Q: What does PBE give for rock-salt LaAs [Fm-3m]?
A: The density of states within about 0.2 eV of the Fermi level is 0.083 states/eV per atom.

Q: What does PBEsol give for TiTaCN [P3m1] (on the lattice of ZrTaCN)?
A: The density of states within about 0.2 eV of the Fermi level is 0.305 states/eV per atom, the mean Fermi velocity is 3.800 10⁵ m/s, the Drude plasma energy (mean over directions) is 3.557 eV, the Drude plasma energy (in the basal plane) is 3.054 eV, the Drude plasma energy (along c) is 4.395 eV and the resistivity times mean free path, ρλ (mean over directions) is 17.38 10⁻¹⁶ Ω m².

Q: What does PBEsol give for Mo2N [P42/mnm] (on the lattice of Ti2N)?
A: The density of states within about 0.2 eV of the Fermi level is 0.698 states/eV per atom.

Task: estimate the r²SCAN result for NaCl-type scandium monosulfide (+1.6% uniaxial strain parallel to [001]).
Answer: density of states within about 0.2 eV of the Fermi level 0.525 states/eV per atom, mean Fermi velocity 7.285 10⁵ m/s, Drude plasma energy (mean over directions) 6.650 eV, Drude plasma energy (in the basal plane) 6.716 eV, Drude plasma energy (along c) 6.516 eV and resistivity times mean free path, ρλ (mean over directions) 8.652 10⁻¹⁶ Ω m²

Task: estimate the MS2 result for CsCl-type nickel monoaluminide.
Answer: density of states within about 0.2 eV of the Fermi level 0.418 states/eV per atom and mean Fermi velocity 6.929 10⁵ m/s

Task: estimate the PBE result for Zr₃NbN₄ [No. 123].
Answer: density of states within about 0.2 eV of the Fermi level 0.383 states/eV per atom

Q: What does LDA (VWN) give for VTi₂C₃ [No. 139]?
A: The density of states within about 0.2 eV of the Fermi level is 0.353 states/eV per atom.

Q: What does PBE+rVV10L give for B11 AgTi [No. 129] ((001) in-plane biaxial strain of -1.5%)?
A: The density of states within about 0.2 eV of the Fermi level is 0.532 states/eV per atom and the mean in-plane stress, positive in tension is -2.249 GPa.

Q: What does PBEsol give for WZrN [No. 156] (in the unit cell of TiWN)?
A: The density of states within about 0.2 eV of the Fermi level is 0.307 states/eV per atom, the mean Fermi velocity is 6.783 10⁵ m/s, the Drude plasma energy (mean over directions) is 5.798 eV, the Drude plasma energy (in the basal plane) is 5.439 eV, the Drude plasma energy (along c) is 6.455 eV and the resistivity times mean free path, ρλ (mean over directions) is 10.75 10⁻¹⁶ Ω m².

Task: estimate the PBE result for tantalum diantimonide (TaSb₂) [No. 140].
Answer: density of states within about 0.2 eV of the Fermi level 0.594 states/eV per atom

Task: estimate the r2SCAN+D3(BJ) result for rutile ruthenium dioxide.
Answer: density of states within about 0.2 eV of the Fermi level 0.481 states/eV per atom

Task: estimate the r²SCAN result for ScC₂ [No. 191].
Answer: density of states within about 0.2 eV of the Fermi level 0.326 states/eV per atom, mean Fermi velocity 6.770 10⁵ m/s, Drude plasma energy (mean over directions) 7.286 eV, Drude plasma energy (in the basal plane) 6.962 eV, Drude plasma energy (along c) 7.895 eV and resistivity times mean free path, ρλ (mean over directions) 7.107 10⁻¹⁶ Ω m²

Task: estimate the LDA result for MgSiNi₃ [No. 221].
Answer: density of states within about 0.2 eV of the Fermi level 0.526 states/eV per atom, elastic constant C11 321.2 GPa, elastic constant C12 27.95 GPa and elastic constant C44 -7.00 GPa

Q: What does LDA give for sodium zinc antimonide (NaZnSb) [No. 129] ((001) in-plane biaxial strain of +1%)?
A: The density of states within about 0.2 eV of the Fermi level is 0.096 states/eV per atom.

Task: estimate the AM05 result for TaZrCN [No. 156].
Answer: density of states within about 0.2 eV of the Fermi level 0.212 states/eV per atom and mean Fermi velocity 5.165 10⁵ m/s

Q: What does PBEsol give for lanthanum hexaboride (LaB₆) [No. 221] (under 5 GPa pressure)?
A: The density of states within about 0.2 eV of the Fermi level is 0.124 states/eV per atom.